{"formula": "(010) W3Mo2 surface", "sg": "Fmmm", "case": "6.7 Å thin film", "xc": "DFT (r2SCAN)", "mean nearest-neighbor separation [Å]": 2.682, "z_max − z_min of the slab's atomic positions [Å]": 4.337, "closest atom–atom distance [Å]": 2.677}